HISS predicts that IrAg2Br6 (space group R-3) (lattice fixed to that of Ag2IrCl6) has a computed E<sub>g</sub> of 0.0 eV.
RS-DDH predicts that Sr3Al3Si2SbO14 (space group P321) (-0.75% biaxial strain in the (0001) plane) has a computed E<sub>g</sub> of 7.5 eV.
HSE06+D3 predicts that monoclinic C<sub>7</sub>H<sub>4</sub>Br<sub>2</sub>O (space group #11) (+3% biaxial strain in (010), no Poisson relaxation) has a computed E<sub>g</sub> of 2.9 eV.
PBEsol predicts that orthorhombic ZnCu (space group #59) has a computed E<sub>g</sub> of 0.0 eV. Experimentally, ZnCu (Pm-3m) has a band gap of 0 eV (metallic, no gap).
HSE06 predicts that HfCoNiSi3 (space group R3m) (+0.5% biaxial strain in the (0001) plane) has a computed E<sub>g</sub> of 0.0 eV.
HSE06 predicts that rhombohedral Ni<sub>2</sub>Se<sub>3</sub> (space group #148) (-1% isotropic strain within the (0001) plane) has a computed E<sub>g</sub> of 0.0 eV.
LC-ωPBE gives thortveitite (Sc<sub>2</sub>Si<sub>2</sub>O<sub>7</sub>) (under 10 GPa) a computed E<sub>g</sub> of 12.4 eV.
HSE06 gives monoclinic CoCaS<sub>2</sub>O<sub>8</sub> (space group #12) a computed E<sub>g</sub> of 5.0 eV.
rMS-RPBEl gives Pd4InGa5 (space group Cm) (+4.5% shear strain between [010] and [100]) a computed E<sub>g</sub> of 0.0 eV.
r2SCAN+D4 predicts that monoclinic C<sub>3</sub>H<sub>5</sub>N<sub>5</sub> (space group #14) (under 1 GPa) has a computed E<sub>g</sub> of 3.7 eV.
N12-SX predicts that GdTe2 (space group P4/nmm) has a computed E<sub>g</sub> of 0.0 eV.
HSE06 gives PbSn2HgS4 (space group Cmmm) a computed E<sub>g</sub> of 0.0 eV.
r2SCAN predicts that trigonal Hf<sub>5</sub>SSe<sub>9</sub> (space group #156) has a computed E<sub>g</sub> of 0.8 eV.
r2SCAN predicts that triclinic MoNb<sub>2</sub>TaC<sub>4</sub> (space group #2) (ordered variant in P-1) has a computed E<sub>g</sub> of 0.0 eV.
HSE06 gives tetragonal Ga<sub>2</sub>AgNaSe<sub>4</sub> (space group #121) a computed E<sub>g</sub> of 1.5 eV.
HSE06 predicts that rock-salt GaN (space group #225) (-0.75% isotropic strain within the (110) plane) has a computed E<sub>g</sub> of 1.9 eV. In the lab, unstrained GaN (P63mc) shows a band gap of 3.4 eV (bulk).
HSE06 predicts that trigonal ZnCoBa<sub>2</sub>O<sub>2</sub>S<sub>2</sub> (space group #156) (+3.6% biaxial strain in (0001), no Poisson relaxation) has a computed E<sub>g</sub> of 2.7 eV.
r2SCAN predicts that monoclinic Sr<sub>5</sub>B<sub>3</sub>O<sub>9</sub>F (space group #8) (with the lattice vectors of Ca<sub>5</sub>B<sub>3</sub>O<sub>9</sub>F) has a computed E<sub>g</sub> of 5.1 eV.
HSEsol gives tetragonal FeRuCaP<sub>2</sub> (space group #119) (with the lattice vectors of SrRuFeP<sub>2</sub>) a computed E<sub>g</sub> of 0.0 eV.
HSE06+D3(BJ) gives HfZr2Se6 (space group P-31c) (-1% biaxial strain in the (0001) plane) a computed E<sub>g</sub> of 0.9 eV.
r2SCAN gives monoclinic Sn<sub>2</sub>CdPbSe<sub>4</sub> (space group #10) a computed E<sub>g</sub> of 0.0 eV.
HSE06 gives rhombohedral OsBaF<sub>6</sub> (space group #166) a computed E<sub>g</sub> of 2.2 eV.
HSE06 predicts that tetragonal MnCrV<sub>4</sub> (space group #123) (+2.4% biaxial strain in (100), no Poisson relaxation) has a computed E<sub>g</sub> of 0.0 eV.
MS2 predicts that tetragonal InAg<sub>3</sub> (space group #139) (ε_[001] = -0.8%, uniaxial) has a computed E<sub>g</sub> of 0.0 eV.
HSE06 gives rhombohedral VNbCu<sub>2</sub>O<sub>6</sub> (space group #146) (ε_[0001] = -3%, uniaxial) a computed E<sub>g</sub> of 1.8 eV.
GW (G₀W₀@PBEsol) gives hexagonal TaMoS<sub>4</sub> (space group #187) a computed E<sub>g</sub> of 0.0 eV.
r2SCANh predicts that In4AlP3SbAs (space group Cm) (P1 order with 67% unlike pairs) has a computed E<sub>g</sub> of 1.2 eV.
HSE06 gives tetragonal AlGa<sub>6</sub>Zn (space group #123) (under 10 GPa) a computed E<sub>g</sub> of 0.0 eV.
HSE06 predicts that trigonal NiPt<sub>2</sub>Zr<sub>3</sub>Si<sub>3</sub> (space group #156) has a computed E<sub>g</sub> of 1.3 eV.
HSE06 gives orthorhombic Co<sub>2</sub>RuGeSi<sub>2</sub> (space group #38) (ε_[001] = +1%, uniaxial) a computed E<sub>g</sub> of 0.0 eV.
TASK predicts that tetragonal Zn<sub>2</sub>Hg<sub>2</sub>SeTe<sub>3</sub> (space group #115) has a computed E<sub>g</sub> of 0.8 eV.
rev-vdW-DF2 gives trigonal Pt<sub>2</sub>HfSe<sub>5</sub>Te (space group #156) (-1.5% isotropic strain within the (0001) plane) a computed E<sub>g</sub> of 0.0 eV.